Simulation summary

DFT (LDA) predicts that GaS (I4/mcm, No. 140) has an E_form of -0.6 eV/atom. Experimentally, GaS (P63/mmc) has a formation enthalpy of -50 kcal/mol (298 K).
GAM predicts that the KLaSSe(11-20) surface (R3m, No. 160) (10.8 Å film) has an E_vac − E_VBM of 4.3 eV.
SevenNet-0 (machine-learned potential) gives Al2Co5Ti3 (P4/mmm, No. 123) (remark: without LO-TO splitting) a highest optical phonon frequency at Γ of 308 cm-1.
r2SCAN+rVV10 gives the Fe3Ni2Pt4(100) surface (C2/m, No. 12) (7.8 Å film) an E_vac − EF of 4.4 eV.
HISS predicts that the AgAuCaPd(100) surface (I-4m2, No. 119) (8.3 Å film) has an E_vac − EF of 3.2 eV.
PBEsol+D3(BJ) predicts that K2CdGeSe3S (Cm) has a calculated electronic band gap of 2.1 eV.
DFT (r2SCAN) gives Bi_{Si} in cubic perovskite O3SiSr (1 in 8) a substitution energy E_sub of 6.3 eV.
SevenNet-0 (machine-learned potential) gives Au3CuSn4Sr2 (P1, No. 1) an average volume per atom of 25 Å³/atom.
hybrid DFT (HSE06) gives the CuZr8(100) surface (I4/mmm, No. 139) (4.7 Å film) an electronic density of states near the Fermi level (within about 0.2 eV) of 1.040 states/eV per atom.
DFT (PBEsol) gives Ag2Cu3 (Fmmm) an average volume per atom of 14 Å³/atom.
WC predicts that the (11-20) surface of ScAuGa (P63/mmc) (8.8 Å film) has an E_vac − EF of 4.4 eV.
DFT (r2SCAN) predicts that Co_{Ir}[0] (next to 1 Co, 8 Ir and 3 Ni) in CoIr6Ni (C2/m, No. 12) (32-atom cell, from the pure elements) (remark: doubtful: it includes the strain energy of another functional's geometry) has a formation enthalpy of 0.0 eV.